compound	space group	theory	result
Ag2BeGeS4	I-4	G0W0 with spin-orbit coupling	theoretical E_g 2.77 eV
D019 MoRh₃	P6₃/mmc	r2SCAN meta-GGA	D_calc 12.00 g/cm³; ΔE vs. competing phases -45 meV per atom; cohesive energy E_c 5.75 eV per atom; N(E_F) 0.84 per eV per atom